Simulation summary

1. PdIr2S4 [Pnma, orthorhombic]: r²SCAN electron effective mass along [010] 0.68 m_0, electron effective mass along a 0.99 m_0, electron m* (∥ c) 1.5 m_0
2. K2AuH3 [C2/c]: r²SCAN electron effective mass along a direction 8° from [001] 0.23 m_0, electron effective mass along [010] 0.82 m_0, conduction-band effective mass 8° off the bc-plane normal 0.86 m_0